When a S-for-P substitution (next to 1 Al and 3 In) in ordered In0.25Al0.75P0.5As0.5 in No. 156 (1 in 18) is calculated with DFT-PBEsol (remark: doubtful), the net spin moment of the cell is 0.498 μB and the largest spin moment on one atom is 0.007 μB. We ran DFT-PBEsol on a (100)-oriented surface of ordered InP0.25As0.75 in No. 31 (8.5 Å film) and found that its electron affinity is 4.0 eV. We ran DD-PBE0 on a neutral S vacancy (site 1 of 3) in La3CdAlS7 in No. 173 (24-atom cell) and found that its calculated widest gap near the Fermi level is 2.134 eV and its calculated gap between filled and empty levels is 2.134 eV. When an In-for-Mg substitution in Mg2YPt9 in No. 123 (1 in 4) is calculated with DFT (r2SCAN), the substitution energy is 0.7 eV.